First-principles data

Within PET-OMat-S (machine-learned potential), monoclinic GaMo$_2$C (space group C2/m) (remark: without LO-TO splitting) is found to have a top zone-centre optical mode of 606 cm⁻¹.

Within PET-MAD-S 1.6 (machine-learned potential), cubic MoTi$_2$Nb (space group Fm$\bar{3}$m) (remark: without LO-TO splitting) is found to have a top zone-centre optical mode of 247 cm⁻¹.

Within GGA-PBEsol, orthorhombic ordered BaSe$_{0.25}$Te$_{0.75}$ (space group Pmmm) (at 4.5 GPa) (remark: doubtful) is found to have an average ε$_∞$ of 6.716 and a direction-averaged n(0) of 2.591.

orthorhombic PdY (space group Cmcm) (+2.4% uniaxial strain along [010]) was studied in vdW-DF, where its cell volume per atom equals 23.5 A^3/atom.

PrAgO (space group P4/nmm) was studied in PBEsol+U, where its net spin moment equals 0.67 μB/atom.

Within SevenNet-l3i5 (machine-learned potential), orthorhombic Au$_5$Pt (space group Cmmm) (-3.6% biaxial strain in the (100) plane, other dimensions held) is found to have a lowest ω$_{opt}$(Γ) (< 0 if imaginary) of 70.13 cm⁻¹.

MgBeGe2As4 (space group I-4) was studied in GGA-PBEsol, where its θ$_D$ from elastic constants equals 327.6 K.

trigonal W$_2$PtCoP$_4$ (space group P$\bar{3}$m1) (on the lattice of CoNiW2P4) was studied in GGA-PBEsol, where its ab-plane electron-phonon resistivity at room temperature equals 26.63 micro-ohm cm, its e-ph resistivity at room temperature (I ∥ c) equals 58.95 micro-ohm cm, its EPC constant λ equals 0.463 and its electronic mean free path ℓ at room temperature equals 6.142 nm.